Within r2SCAN meta-GGA, Ta on C's site in 4H-SiC (space group P63mc) (4H polytype, quasi-cubic (k) C site, charge +3, Ta relaxed off the site, like an interstitial beside a vacancy) is found to have an off-center displacement of Ta of 1.37 Å.